* TlAgHgTe2 [Pnma], temperature: 600: self-consistent phonons (a learned potential corrected by r2SCAN, on DFT's structure as the potential relaxed it when warm) minimum static SCPH frequency in the supercell at 600 K with a machine-learned potential corrected to r2SCAN 12 cm-1, lowest cell-doubling ω_static (SCPH, 600 K, r2SCAN-corrected MLP) 12 cm-1, lowest static optical phonon frequency at Γ (SCPH, r²SCAN-corrected potential, 600 K) 17 cm-1, static frequency of the softest zone-centre optic mode, when that mode is polar, from SCPH at 600 K using an r²SCAN-corrected interatomic potential 17 cm-1, σ^A (600 K, SCPH, r²SCAN-corrected ML potential) 0.58, vibrational free energy at 600 K from SCPH with an r2SCAN-corrected potential -309.7 meV/atom
* AgBiSn3Te5 [R3m], temperature: 600: self-consistent phonons (a learned potential corrected by r2SCAN+rVV10, on DFT's structure as the potential relaxed it when warm) minimum static SCPH frequency in the supercell at 600 K with a machine-learned potential corrected to r2SCAN 10 cm-1, lowest cell-doubling ω_static (SCPH, 600 K, r2SCAN-corrected MLP) 10 cm-1, lowest static optical phonon frequency at Γ (SCPH, r²SCAN-corrected potential, 600 K) 28 cm-1, static frequency of the softest zone-centre optic mode, when that mode is polar, from SCPH at 600 K using an r²SCAN-corrected interatomic potential 28 cm-1, σ^A (600 K, SCPH, r²SCAN+rVV10-corrected ML potential) 0.49, vibrational free energy at 600 K from SCPH with an r2SCAN-corrected potential -268.3 meV/atom
* alpha-trimagnesium diantimonide, temperature: 600: self-consistent phonons (a learned potential corrected by r2SCAN, on DFT's structure as the potential relaxed it when warm) minimum static SCPH frequency in the supercell at 600 K with a machine-learned potential corrected to r2SCAN 18 cm-1, lowest cell-doubling ω_static (SCPH, 600 K, r2SCAN-corrected MLP) 27 cm-1, lowest static optical phonon frequency at Γ (SCPH, r²SCAN-corrected potential, 600 K) 70 cm-1, σ^A (600 K, SCPH, r²SCAN-corrected ML potential) 0.41, mean atomic volume at 600 K by SCPH with an r²SCAN-corrected machine-learned force field 27.07 Å3/atom, vibrational free energy at 600 K from SCPH with an r2SCAN-corrected potential -174.7 meV/atom